DFT results

- intermetallic Fe2Co3Ir2 (C2/m): r²SCAN shortest Fe–Co distance 2.46 Å, shortest Co–Ir distance 2.59 Å
- SrPtZn2Ga (Imm2): r²SCAN L* (CIELAB colour) 83, a* value 2, yellowness (b*) 5, colour coordinate C* (CIELAB) 6
- PuOF2 (C2/c): r²SCAN shortest Pu–O distance 2.22 Å, shortest Pu–F distance 2.24 Å
- intermetallic Mg2HfZn6 (Immm): r²SCAN volume per atom 16.4 A^3/atom
- chromium iridium nitride (Cr3IrN) (Pm-3m): r²SCAN + SOC magnetic anisotropy constant K 3.76 MJ/m³, E_MCA 0.46 meV per magnetic atom, μ₀H_a 30 T, magnetic hardness parameter √(K/(μ₀M_s²)) 6.99, theoretical maximum energy product 19 kJ/m³, μ₀M_spin 0.31 T
- La2Rh2GeSi (P4mm): r²SCAN reflectance dip wavelength 620 nm, R at the reflectance dip 44 %
- intermetallic LaMg2Rh2 (P4/mbm): r²SCAN Vzz(La) 20.5 ×10²¹ V/m², asymmetry parameter of the electric field gradient at La 0.00, La quadrupolar coupling magnitude 102 MHz, highest-frequency La NQR line 21.9 MHz, Vzz(Mg) -0.91 ×10²¹ V/m², asymmetry parameter of the electric field gradient at Mg 0.19
- MgZrRh (Pnma): r²SCAN (remark: metallic, and in good metals electrons carry most of the heat) Pugh ratio (K/G) 2.69, vl 5.03 km s⁻¹, shear-wave speed cs 2.51 km s⁻¹, average speed of sound 2.81 km s⁻¹, θ_Debye 319 K, lower limit of lattice thermal conductivity 0.81 W/m-K